Formula, Space group, Functional, σ_abs/V for a small spherical nanoparticle in water at λ = 400–700 nm [μm²/μm³], σ_abs/V for a small spherical nanoparticle in water at λ = 700–1350 nm [μm²/μm³]
RuRh3Zn2, P4/mmm, r2SCAN, 10, 2.6
NbPt12Sn3, P4/mmm, r2SCAN, 8.7, 2.4
Ag6Pd5, #12, r2SCAN, 21, 5.9
Zr2Rh4Pt2B, I4/mmm, r2SCAN, 7.6, 3.0
CaRuSc2, #123, r2SCAN, 21, 7.3
FeNi2Zn, #139, r2SCAN, 13, 5.9
Ta3Mo2Pt, P4/mmm, r2SCAN, 11, 3.2
AuMg8Pd2, #71, r2SCAN, 20, 2.5
Al2Ga3Hf3, #63, r2SCAN, 12, 4.7
Ga3Lu5, #193, r2SCAN, 21, 5.9
HfLaNi2, #123, r2SCAN, 17, 6.3
Sr2AgSn, P4/mmm, r2SCAN, 31, 5.4
AlFeMn, #107, r2SCAN, 19, 7.3
Mg6PdPt5, #65, r2SCAN, 19, 4.5
AgAlBaMg, #160, r2SCAN, 23, 7.2
FeMnZn, #107, r2SCAN, 19, 5.5